At the hybrid DFT (HSE06) level, Cu₃Bi₂YO₆ (C2/m) shows a calculated density of 6.660 g/cm^3, a mean nearest-neighbour (NN) spacing of 1.956 angstrom, a lattice parameter a of 6.283 angstrom, a lattice constant b of 10.88 angstrom, a c of 6.152 angstrom and an angle between the a and c axes of the conventional cell of 109.9 deg. At the DFT (r2SCAN) level, Sr3Li2AuSn3 (R32) shows a calculated density of 5.518 g/cm^3, a mean nearest-neighbour (NN) spacing of 3.053 angstrom, a lattice parameter a of 8.618 angstrom, a c of 11.65 angstrom, an average distance from Li to its 3 nearest neighbors of 2.878 angstrom and an average distance from Au to its 3 nearest neighbors of 2.862 angstrom. According to DFT (r2SCAN), Pt2CuAgBi4 (P2/m) has a calculated density of 12.37 g/cm^3, a mean nearest-neighbour (NN) spacing of 2.789 angstrom, an average distance from Ag to its 8 nearest neighbors of 2.940 angstrom and an average distance from Cu to its 8 nearest neighbors of 2.887 angstrom. At the DFT (r2SCAN) level, AlTiO₃ (Pnma) shows a calculated density of 4.558 g/cm^3, a mean nearest-neighbour (NN) spacing of 1.913 angstrom, a lattice parameter a of 5.194 angstrom, a lattice constant b of 7.101 angstrom, a c of 4.854 angstrom and an average distance from Al to its 6 nearest neighbors of 1.892 angstrom. According to DFT (r2SCAN), SnZr₃ (Pmmn) has a calculated density of 7.263 g/cm^3, a mean nearest-neighbour (NN) spacing of 3.052 angstrom, a lattice parameter a of 5.141 angstrom, a lattice constant b of 6.108 angstrom, a c of 5.715 angstrom and an average distance from Zr to its 12 nearest neighbors of 3.175 angstrom. According to DFT (r2SCAN), LuY₃S₃O₄ (Amm2) has a calculated density of 5.452 g/cm^3, a mean nearest-neighbour (NN) spacing of 2.258 angstrom, a lattice parameter a of 8.155 angstrom, a lattice constant b of 3.753 angstrom, a c of 11.98 angstrom and an average distance from Y to its 4 nearest neighbors of 2.254 angstrom. According to hybrid DFT (HSE06), ordered Mg₀.₅Cd₀.₅S₀.₅Se₀.₅ (Cm) has a calculated density of 3.989 g/cm^3, a mean nearest-neighbour (NN) spacing of 2.520 angstrom, a lattice parameter a of 15.42 angstrom, a lattice constant b of 4.187 angstrom, a c of 9.929 angstrom and an angle between the a and c axes of the conventional cell of 105.2 deg. At the DFT (PBEsol) level, SrAu2SnS4 (I222) shows a calculated density of 6.179 g/cm^3, a mean nearest-neighbour (NN) spacing of 2.435 angstrom, a lattice parameter a of 6.503 angstrom, a lattice constant b of 7.632 angstrom, a c of 7.890 angstrom and an average distance from S to its 2 nearest neighbors of 2.383 angstrom. At the DFT (r2SCAN) level, RuLaBa₂S₃O₃ (Fmm2) shows a calculated density of 5.228 g/cm^3, a mean nearest-neighbour (NN) spacing of 2.356 angstrom, a lattice parameter a of 8.438 angstrom, a lattice constant b of 10.26 angstrom, a c of 9.669 angstrom and an average O nearest-neighbor distance of 1.947 angstrom. At the r2SCAN+D3(BJ) level, VNbMo₂Se₈ (Pmm2) shows a calculated density of 6.447 g/cm^3, a mean nearest-neighbour (NN) spacing of 2.522 angstrom, a lattice parameter a of 3.345 angstrom, a lattice constant b of 12.79 angstrom, a c of 5.825 angstrom and an average distance from V to its 6 nearest neighbors of 2.497 angstrom. According to hybrid DFT (HSE06), ordered In₀.₂Al₀.₈As₀.₂Sb₀.₄P₀.₄ (Imm2) has a calculated density of 3.964 g/cm^3, a mean nearest-neighbour (NN) spacing of 2.462 angstrom, a lattice parameter a of 4.143 angstrom, a lattice constant b of 20.78 angstrom, a c of 5.869 angstrom and an average distance from Sb to its 4 nearest neighbors of 2.641 angstrom. At the DFT (r2SCAN) level, ordered Al₀.₂₅Ga₁.₇₅GeO₅ (P2) shows a calculated density of 4.777 g/cm^3, a mean nearest-neighbour (NN) spacing of 1.805 angstrom, a lattice parameter a of 8.117 angstrom, a lattice constant b of 5.831 angstrom, a c of 8.267 angstrom and an angle between the a and c axes of the conventional cell of 90.30 deg. According to hybrid DFT (HSE06), Na₄Ba₄SeS₃F₄ (I4mm) has a calculated density of 4.019 g/cm^3, a mean nearest-neighbour (NN) spacing of 2.713 angstrom, a lattice parameter a of 6.138 angstrom, a c of 19.57 angstrom, an average distance from Se to its 4 nearest neighbors of 2.856 angstrom and an average distance from S to its 4 nearest neighbors of 2.774 angstrom. At the DFT (r2SCAN) level, Sn₄In₄AuAg₃ (P-43m) shows a calculated density of 8.146 g/cm^3, a mean nearest-neighbour (NN) spacing of 2.883 angstrom, a lattice parameter a of 6.668 angstrom, an average distance from Ag to its 8 nearest neighbors of 2.889 angstrom and an average distance from Au to its 8 nearest neighbors of 2.882 angstrom. At the hybrid DFT (HSE06) level, Bi₃SrBa₃LiO₁₂ (R-3m) shows a calculated density of 7.313 g/cm^3, a mean nearest-neighbour (NN) spacing of 2.239 angstrom, a lattice parameter a of 11.91 angstrom, a c of 7.346 angstrom, an average distance from Ba to its 12 nearest neighbors of 2.995 angstrom and an average distance from Sr to its 12 nearest neighbors of 2.961 angstrom. According to DFT (r2SCAN), GaAl₅N₂P₃As (Cm) has a calculated density of 3.273 g/cm^3, a mean nearest-neighbour (NN) spacing of 2.104 angstrom, a lattice parameter a of 6.234 angstrom, a lattice constant b of 10.96 angstrom, a c of 6.279 angstrom and an angle between the a and c axes of the conventional cell of 108.7 deg. According to DFT (r2SCAN), ordered Mo₀.₅W₀.₅Fe₃Si₂ (I4/mmm) has a calculated density of 9.107 g/cm^3, a mean nearest-neighbour (NN) spacing of 2.382 angstrom, a lattice parameter a of 3.844 angstrom, a c of 17.95 angstrom, an average distance from W to its 12 nearest neighbors of 2.656 angstrom and an average distance from Mo to its 12 nearest neighbors of 2.656 angstrom. At the r2SCAN+rVV10 level, HfWTe₂S₂ (Cm) shows a calculated density of 8.019 g/cm^3, a mean nearest-neighbour (NN) spacing of 2.552 angstrom, a lattice parameter a of 13.90 angstrom, a lattice constant b of 3.435 angstrom, a c of 6.589 angstrom and an angle between the a and c axes of the conventional cell of 116.1 deg. At the DFT (PBEsol) level, cadmium telluride (I4/m) shows a calculated density of 4.934 g/cm^3, a mean nearest-neighbour (NN) spacing of 2.758 angstrom and an average distance from Cd to its 4 nearest neighbors of 2.822 angstrom. In the lab, CdTe (cubic, F-43m) shows a density of 5.86 g/cm³. According to DFT (r2SCAN), SnGeSi5C3 (Cm) has a calculated density of 4.027 g/cm^3, a mean nearest-neighbour (NN) spacing of 1.944 angstrom, a lattice parameter a of 18.25 angstrom, a lattice constant b of 3.454 angstrom, a c of 4.989 angstrom and an angle between the a and c axes of the conventional cell of 105.3 deg. According to DFT (r2SCAN), ordered Sr₀.₇₅Ca₀.₂₅ZrO₃ (Pm) has a calculated density of 5.212 g/cm^3, a mean nearest-neighbour (NN) spacing of 2.175 angstrom, a lattice parameter a of 5.750 angstrom, a lattice constant b of 8.173 angstrom, a c of 5.829 angstrom and an angle between the a and c axes of the conventional cell of 90.14 deg. According to DFT (r2SCAN), ordered Hf₀.₇₅Ti₀.₂₅Zr₂N (C2/m) has a calculated density of 7.984 g/cm^3, a mean nearest-neighbour (NN) spacing of 2.199 angstrom, a lattice parameter a of 10.92 angstrom, a lattice constant b of 9.895 angstrom, a c of 5.449 angstrom and an angle between the a and c axes of the conventional cell of 104.7 deg. According to DFT (r2SCAN), Ag₂TaHf₅ (P-4m2) has a calculated density of 13.43 g/cm^3, a mean nearest-neighbour (NN) spacing of 2.772 angstrom, a lattice parameter a of 5.433 angstrom, a c of 5.401 angstrom, an average distance from Ta to its 14 nearest neighbors of 3.143 angstrom and an average distance from Hf to its 14 nearest neighbors of 3.153 angstrom. According to DFT (r2SCAN), PbPd₂Sc₂ (P4/mbm) has a calculated density of 8.655 g/cm^3, a mean nearest-neighbour (NN) spacing of 2.824 angstrom, a lattice parameter a of 7.676 angstrom, a c of 3.321 angstrom and an average distance from Pb to its 14 nearest neighbors of 3.228 angstrom. According to hybrid DFT (HSE06), ordered In₀.₂Al₀.₄Ga₀.₄P₀.₆As₀.₄ (Cm) has a calculated density of 4.104 g/cm^3, a mean nearest-neighbour (NN) spacing of 2.396 angstrom, a lattice parameter a of 20.68 angstrom, a lattice constant b of 3.978 angstrom, a c of 5.634 angstrom and an angle between the a and c axes of the conventional cell of 105.8 deg. According to DFT (r2SCAN), Ge₂BiSbSe₅ (Cm) has a calculated density of 5.834 g/cm^3, a mean nearest-neighbour (NN) spacing of 2.620 angstrom, a lattice parameter a of 12.85 angstrom, a lattice constant b of 5.754 angstrom, a c of 9.021 angstrom and an angle between the a and c axes of the conventional cell of 132.0 deg. At the DFT (r2SCAN) level, Cu5AgAl9 (C2) shows a calculated density of 5.206 g/cm^3, a mean nearest-neighbour (NN) spacing of 2.570 angstrom, a lattice parameter a of 4.723 angstrom, a lattice constant b of 13.32 angstrom, a c of 6.789 angstrom and an angle between the a and c axes of the conventional cell of 93.12 deg. According to HSE06+D3, ordered BiSe₁.₇₅S₀.₂₅ (Cm) has a calculated density of 7.153 g/cm^3, a mean nearest-neighbour (NN) spacing of 2.563 angstrom, a lattice parameter a of 16.61 angstrom, a lattice constant b of 4.140 angstrom, a c of 12.09 angstrom and an angle between the a and c axes of the conventional cell of 127.5 deg. According to DFT (r2SCAN), TaSb (P2₁3) has a calculated density of 12.66 g/cm^3, a mean nearest-neighbour (NN) spacing of 2.760 angstrom, a lattice parameter a of 5.416 angstrom and an average distance from Ta to its 13 nearest neighbors of 3.098 angstrom. At the DFT (PBEsol) level, gadolinium niobate (P2/c) shows a calculated density of 7.027 g/cm^3, a mean nearest-neighbour (NN) spacing of 1.974 angstrom, a lattice parameter a of 5.138 angstrom, a lattice constant b of 5.456 angstrom, a c of 5.329 angstrom and an angle between the a and c axes of the conventional cell of 96.36 deg. At the DFT (PBEsol) level, Ni₆Pt₄CoFe₃ (Pm) shows a calculated density of 13.14 g/cm^3, a mean nearest-neighbour (NN) spacing of 2.497 angstrom, a lattice parameter a of 4.525 angstrom, a lattice constant b of 2.622 angstrom, a c of 14.55 angstrom and an angle between the a and c axes of the conventional cell of 96.05 deg. According to hybrid DFT (HSE06), Sr2Ag2ZrSe3S2 (C2/m) has a calculated density of 5.329 g/cm^3, a mean nearest-neighbour (NN) spacing of 2.722 angstrom, a lattice parameter a of 13.34 angstrom, a lattice constant b of 3.956 angstrom, a c of 10.63 angstrom and an angle between the a and c axes of the conventional cell of 119.5 deg.